Simulation summary

We ran r2SCAN+SOC on Zr2V3Pt (P63/mmc) and found that its near-Fermi-level density of states (DOS, window half-width ≈ 0.4 eV) is 0.913 states/eV per atom.
We ran PET-OMat-S (machine-learned potential) on Y4Ag2ZnAl (R-3m) and found that its heat of formation is -0.36 eV atom⁻¹.
We ran LDA on the (010) surface of SiC (Amm2) (12.6 Å film) and found that its work function is 4.52 eV. Measurements on SiC (phase not stated) find a work function of 3.5 eV (effective Richardson value, thermionic emission).
When the (11-20) surface of Be2Hf (P6/mmm) (5.6 Å film) is calculated with MACE-MPA-0 (machine-learned potential), the surface formation energy is 2.14 J/m2.